Simulation summary

Task: estimate the optB86b-vdW result for monoclinic Sn4Ge6S2Te7Se (space group Pm).
Answer: mean atomic volume 27.4 Å³/atom

Q: What does DFT (r2SCAN) give for monoclinic Y8Zn2In (space group C2/m)?
A: The mean atomic volume is 27.9 Å³/atom.